DFT results

Formula, Space group, Method, Result
CsCl-type SbIn, Pm-3m, revPBE, average DOS within approximately ±0.2 eV of the Fermi level 0.599 states/eV per atom; Fermi velocity averaged over the Fermi surface 11.29 10⁵ m/s
W2CrO9, Cmmm, PET-OMat-S (machine-learned potential), shear modulus (VRH average) 86.17 GPa; Hill Young's modulus EH 209.2 GPa; ν (Hill average) 0.214; vL (polycrystal) 6.771 km s⁻¹; polycrystalline transverse sound velocity 4.083 km s⁻¹; Debye characteristic temperature from elastic data 543.9 K